Computed values

Q: What does r2SCAN+U+rVV10 give for CrSrTeO6 (space group P-421m, #113)?
A: The formation energy from the elements is -1.89 eV per atom.

Q: What does PBE give for Rb3BAs2 (space group C2/c, #15)?
A: The formation energy from the elements is -0.34 eV per atom.